Simulation summary

crystal  system  theory  remark  E_seg^FS (substitutional site in bulk Mo → most stable site on either fracture surface, negative = bound) [eV]
Ag at the Σ9 symmetric tilt boundary with GB plane (221) and tilt axis [1-10] in bcc Mo  one solute atom per 0.89 nm²  DFT (r2SCAN)  not checked against measurements  -2.52